Calculated properties

Compound & Symmetry & Theory & Remark & Heat of formation [eV atom⁻¹] \\
\hline
Mo$_{2}$CrSi & Ama2 & DFT (PBEsol) & - & -0.33 \\
ZnLaSi & P6$_{3}$/mmc & MACE-MPA-0 (machine-learned potential) & - & -0.66 \\
Mg2YIn5O2 & I4/mmm & DFT (PBEsol) & - & -0.53 \\
AlNb & P2$_{1}$/m & r2SCAN meta-GGA & - & -0.35 \\
Sc3Pd2Mg & P4/mmm & vdW-DF3-opt1 & - & -0.63 \\
Pb$_{7}$S$_{3}$Se$_{4}$ & R3m & r2SCAN meta-GGA & - & -0.68 \\
TlYSTe & R3m & PET-MAD-S 1.6 (machine-learned potential) & - & -1.49 \\
Fe2Al3Ga & C2 & SevenNet-0 (machine-learned potential) & - & -0.28 \\
Ag$_{2}$KSb & Fm$\bar{3}$m & r2SCAN meta-GGA & - & -0.03 \\
GaAl2P2As & Imm2 & mBEEF & - & -0.64 \\
ZrTaSnSe6 & P3m1 & vdW-DF2 & - & -0.75 \\
V$_{2}$ZrC$_{2}$ & R$\bar{3}$m & DFT (PBEsol) & - & -0.57 \\
Cd7Se6Te & R3m & rev-vdW-DF2 & doubtful: it includes the strain energy of another functional's geometry & -0.53 \\
Na4PdPtH4 & Cmmm & r²SCAN+SOC & - & -0.34 \\
Rb$_{2}$CsTeF & P4/mmm & DFT (PBEsol) & - & -1.69 \\
Sn$_{3}$HfSe$_{8}$ & P$\bar{3}$m1 & r²SCAN+rVV10 & doubtful: it includes the strain energy of another functional's geometry & -0.67 \\
Al$_{2}$CuAg & Pmm2 & HSE06 hybrid DFT & doubtful: it includes the strain energy of another functional's geometry & -0.07 \\
NbRuCN & Amm2 & BEEF-vdW & - & -0.09 \\
MnCr$_{2}$Ta & F$\bar{4}$3m & BEEF-vdW & - & 0.02 \\
YInSc$_{2}$N$_{4}$ & R3m & vdW-DF-cx & - & -1.50 \\
Nb$_{3}$Ti$_{2}$CN$_{4}$ & P$\bar{6}$m2 & PET-OMat-S (machine-learned potential) & - & -1.04 \\
ZnCd$_{3}$O$_{4}$ & R3m & DFT (PBEsol) & - & -1.08 \\
Hf4N2AsSb & P-6m2 & mBEEF & - & -1.20 \\
RbLiZnO2 & P3m1 & DFT (PBEsol) & - & -1.50 \\